DFT results

With r2SCAN+rVV10 with HSE06 band edges, we obtain for orthorhombic SrBi$_2$Ta$_2$O$_9$(100) with an orthorhombic Bi$_2$MoO$_6$(100) overlayer a valence-band offset (Bi$_2$MoO$_6$ minus SrBi$_2$Ta$_2$O$_9$) of 0.489 eV and a conduction-band offset (Bi$_2$MoO$_6$ minus SrBi$_2$Ta$_2$O$_9$) of -0.201 eV.